Simulation summary

Ba5Bi2O2 in P4/mmm; r2SCAN meta-GGA; density 6.08 g/cm³; energy above competing phases 38 meV/atom; cohesive energy 4.17 eV/atom
In2GeS in I-42d, No. 122; G₀W₀@r2SCAN (with r2SCAN's spin-orbit coupling added); theoretical least direct gap by G0W0 with spin-orbit coupling 0.49 eV; theoretical excess of the least direct gap over the band gap by G0W0 with spin-orbit coupling 0.00 eV
Co2TeSeBr2 in Pmm2, No. 25; r2SCAN+rVV10; volume 22.0 Å³ per atom
ordered Hg0.75Zn0.25Te in I-42m, No. 121; r2SCAN+rVV10; formation energy -0.25 eV per atom